Simulation summary

According to DFT-PBEsol, WMoIrCu (Pmm2) has a lowest optical phonon at the zone centre (negative if imaginary) of 102.5 cm⁻¹.

According to DFT-PBEsol, CaCuSe2 (P4/mmm) has a volume of 22 Å³ per atom.

According to revTPSS, Zn4Te3O (P-43m) has a calculated band gap of 0.0 eV.

At the HSE06@PBE level, GaAlN2 (P4/mmm) (-1% uniaxial strain along [001]) shows a calculated smallest direct gap of 3.379 eV.

According to bond-order (force field), zinc-blende CdSe (F-43m) (+0.5% biaxial strain in the (001) plane) has an energy relative to the unstrained cell of 0.285 meV/atom and a mean in-plane stress, positive in tension of 0.296 GPa.

At the DFT-PBEsol level, hexagonal WC (P-6m2) (+2% biaxial strain in the (0001) plane) shows a density of states within about 0.2 eV of the Fermi level of 0.162 states/eV per atom, a mean Fermi velocity of 5.156 10⁵ m/s, a Drude plasma energy (mean over directions) of 3.367 eV, a Drude plasma energy (in the basal plane) of 3.583 eV, a Drude plasma energy (along c) of 2.889 eV and a resistivity times mean free path, ρλ (mean over directions) of 23.48 10⁻¹⁶ Ω m².

According to SevenNet-0 (machine-learned potential), B2 PdCu (+2.4% biaxial strain in the (001) plane, other dimensions held) (remark: without LO-TO splitting) has a top optical phonon of 172 cm⁻¹.

As measured, CsI (Fm-3m) has a = 7.66 Å (β, rock-salt). As measured, CsI (Pm-3m) has a density of 4.51 g/cm³ (298 K, unactivated). At the DFT-PBEsol level, CsI (Fm-3m) shows a lattice constant a of 7.648 Å, a density of 3.858 g/cm³, a mean distance to the nearest neighbour of 3.824 Å and a mean distance from Cs to its 6 nearest neighbours of 3.824 Å.